Simulation summary

crystal; symmetry; system; method; result
tetragonal MoBe16Sn7Ge8As32; No. 81; -; r²SCAN; compression modulus 73 GPa
tetragonal Y10Tl4C3; No. 139; -; r²SCAN; ΔE_f -0.57 eV per atom
MnGaSi; I4mm; -; r²SCAN; compression modulus 182 GPa
Mg8Cd16Zn7CrSe32; C2; -; HSE; calculated band gap 1.82 eV
KTiIO6; P312; -; r²SCAN; total magnetic moment per atom 0.00 Bohr magnetons per atom
zircon-type ScAsO4; I41/amd; (100) surface; HSE06, as a correction to r2SCAN+rVV10; "ionisation energy calculated with HSE06 9.25 eV; E_vac − E_C (HSE06) 3.21 eV"
Ba2GeAs2; P21/c; -; r2SCAN+rVV10; compression modulus 39 GPa
cubic SZO(210) slab; -; -; r²SCAN; E_surf 1.34 J/m^2
monoclinic Cu2CdSiSe3S; No. 8; -; r2SCANh; ΔE_f -0.57 eV per atom
orthorhombic YMnAl; No. 74; -; r²SCAN; "elastic shear modulus 52 GPa; elastic modulus (E) 125 GPa"
PdPt4; I4/m; (110) surface; r²SCAN; E_vac − E_F 5.04 eV
Cu4ZrS4; I-42m; (001) surface; r²SCAN; ionization potential 5.98 eV